According to r2SCAN, a Si dangling bond (backed by three O) with Sb in place of the Si near the interface of SiO2 on Si0.75Ge0.25(001) strained to Si (3.6 Å from interface 2 on the amorphous SiO2 side) (remark: one site in one model; not checked against measurements) has a passivation reaction energy (negative if exothermic) exchanging atoms with rhombohedral Sb and Si (Fermi level at mid-gap of Si0.75Ge0.25) of 1.50 eV.
According to HISS, an Sb-for-Si substitution at the (Si2O)≡Si• dangling-bond site near HfO2 on Si(001) (0.6 Å deep in Si, interface 2, bottom Si(001)/HfO2 interface) (remark: one site in one model; not checked against measurements) has a passivation reaction energy (negative if exothermic) exchanging atoms with rhombohedral Sb and Si (Fermi level at mid-gap of Si) of 0.12 eV.
According to HISS, an Sb-for-Si substitution at the (Si2O)≡Si• dangling-bond site near Al2O3 on Si(001) (0.6 Å deep in Si, interface 2, bottom Si(001)/Al2O3 interface) (remark: one site in one model; not checked against measurements) has a passivation reaction energy (negative if exothermic) exchanging atoms with rhombohedral Sb and Si (Fermi level at mid-gap of Si) of -0.61 eV.